PBEsol + Landauer transport predicts that Cl at the Σ5 (310)[001] symmetric tilt grain boundary in fcc Ir (substituting for Ir, 1.07 solute atoms per nm²) (remark: the same calculation in r2SCAN missed its lab check on pure metals' clean boundaries; may not be converged) has a Δγ_GB (specific resistance change from the clean GB) of -0.005 fΩ m², an areal resistance of 0.779 fΩ m², an average reflection probability R of 61.6 % and a Landauer G/A of 0.7902 ×10¹⁵ S/m².
r2SCAN + Landauer transport gives interstitial carbon in the asymmetric Σ75 52.2° grain boundary (3 4̄ 0)/(2 1̄1 10) of body-centred cubic molybdenum (site ranked 2 of 140 from the most stable by a learned potential, 0.67 solute atoms per nm²) (remark: this method missed its lab check on pure metals' clean boundaries) a Δγ_GB (specific resistance change from the clean GB) of 0.014 fΩ m², an areal resistance of 0.958 fΩ m², a mean electron reflectance with the (3 4̄ 0) grain as the incident side of 53.4 %, a mean electron reflectance with the (2 1̄1 10) grain as the incident side of 52.7 % and a Landauer G/A of 0.5532 ×10¹⁵ S/m².
r2SCAN + Landauer transport predicts that C interstitial at the asymmetric 22° (10 9̄ 1̄ 7)/(5 1̄1 6 7) grain boundary in hcp Ru (site ranked 3 of 101 from the most stable by a learned potential, 0.84 solute atoms per nm²) (remark: this method missed its lab check on pure metals' clean boundaries) has a Δγ_GB (specific resistance change from the clean GB) of -0.014 fΩ m², an areal resistance of 0.648 fΩ m², a mean electron reflectance with the (10 9̄ 1̄ 7) grain as the incident side of 50.2 %, a mean electron reflectance with the (5 1̄1 6 7) grain as the incident side of 51.3 % and a Landauer G/A of 0.7828 ×10¹⁵ S/m².
PBEsol + Landauer transport gives fcc Rh Σ5 (210)[001] symmetric tilt grain boundary with Sc segregant (substituting for Rh, 1.24 solute atoms per nm²) (remark: the same calculation in r2SCAN missed its lab check on pure metals' clean boundaries; may not be converged) a Δγ_GB (specific resistance change from the clean GB) of 0.060 fΩ m², an areal resistance of 0.377 fΩ m², an average reflection probability R of 46.9 % and a Landauer G/A of 1.243 ×10¹⁵ S/m².
LAK + Landauer transport gives F at the asymmetric 52.2° grain boundary (3 -4 0)/(2 -11 10) (Σ75) in fcc Cu (lowest arrangement found, 4.17 solute atoms per nm²) (remark: the same calculation in r2SCAN missed its lab check on pure metals' clean boundaries; the solute changed the boundary's structure) a Δγ_GB (specific resistance change from the clean GB) of 0.345 fΩ m², an areal resistance of 0.547 fΩ m², an average reflection probability R of 38.9 % and a Landauer G/A of 0.7122 ×10¹⁵ S/m².
LAK + Landauer transport predicts that an C interstitial at the Σ3 (111)[11̄0] symmetric tilt grain boundary of CsCl-type RuAl (1.62 solute atoms per nm²) (remark: the same calculation in r2SCAN missed its lab check on pure metals' clean boundaries; the solute hardly binds there; the solute's site lies off the boundary plane; may not be converged) has a Δγ_GB (specific resistance change from the clean GB) of 0.060 fΩ m², an areal resistance of 1.59 fΩ m², an average reflection probability R of 68.8 % and a Landauer G/A of 0.4322 ×10¹⁵ S/m².
PBEsol + Landauer transport gives the Mn-on-Al substitutional defect at a CsCl-type NiAl Σ5 (310)[001] symmetric tilt CSL boundary (1.29 solute atoms per nm²) (remark: the same calculation in r2SCAN missed its lab check on pure metals' clean boundaries; what a magnetic solute adds depends strongly on the functional; may not be converged) a Δγ_GB (specific resistance change from the clean GB) of 0.038 fΩ m², an areal resistance of 0.594 fΩ m², an average reflection probability R of 37.4 % and a Landauer G/A of 0.6298 ×10¹⁵ S/m².